Q: What does r2SCAN+D3(BJ) give for a Hg atom occupying a Ga lattice site (site 1 of 3) in m-gallium(II) telluride (Hg doping level: 8.33%)?
A: The lattice constant a is 17.37 Å, the lattice constant b is 4.121 Å, the lattice constant c is 10.61 Å, the mean distance from the doped site to its 4 nearest neighbours is 2.778 Å and the change in volume per atom is 0.064 %.

Task: estimate the PET-OMat-S (machine-learned potential) result for a neutral I-on-Mg antisite in Li2MgI4 [Cmmm] (42-atom cell, from the pure elements).
Answer: formation energy 4.82 eV

Task: estimate the HSE06 hybrid DFT result for a neutral Al vacancy (next to 7 Al, 3 Rh and 1 Ti) in orthorhombic TiRh2Al8 [Immm, #71] (33-atom cell, μ_i = μ_i(pure element)) (remark: doubtful: it includes the strain energy of another functional's geometry).
Answer: formation energy 2.41 eV

Q: What does BEEF-vdW give for monoclinic Ag2Zn2InGa [Pm, #6]?
A: The volume is 19.2 Å³/atom.

Task: estimate the r2SCAN meta-GGA result for the monoclinic Ti4TaRu(010) surface [C2/m, #12] (film thickness 6.7 Å).
Answer: work function 4.51 eV

Task: estimate the PET-MAD-S 1.6 (machine-learned potential) result for the tetragonal Au4GaSnSb2(100) surface [I4/mmm, #139] (film thickness 5.6 Å).
Answer: surface energy 0.43 J/m2

Task: estimate the SevenNet-0 (machine-learned potential) result for Co5Cu2 [Immm].
Answer: lowest optical phonon at the zone centre (negative if imaginary) 63.00 cm⁻¹

Q: What does HSE06 hybrid DFT give for Ca substituting for Na (12-fold site) in Na2Ge3P3 [P-1] (1 in 8) (remark: doubtful: the cell isn't fully relaxed)?
A: The substitution energy is -0.08 eV.

Q: What does r2SCAN meta-GGA give for the (11-20) surface of Nb2C [P-3m1] (4.7 Å film)?
A: The mean distance to the nearest neighbour is 2.095 Å, the distance between the film's outermost nuclei is 2.950 Å and the shortest distance between two atoms is 2.062 Å.

Task: estimate the HSE06 hybrid DFT result for the orthorhombic RbSr2BiO5(100) surface [Immm, #71] (film thickness 8.5 Å).
Answer: electron affinity 2.35 eV

Task: estimate the r2SCAN meta-GGA result for the hexagonal tungsten dinitride(11-20) surface [P6422, #181] (film thickness 9.7 Å).
Answer: surface energy 2.68 J/m2

Task: estimate the r2SCAN meta-GGA result for neutral F in an interstitial position in monoclinic Li2BiSbTe4 [P2/m, #10] (supercell of 32 atoms).
Answer: largest shift of a host atom 0.433 Å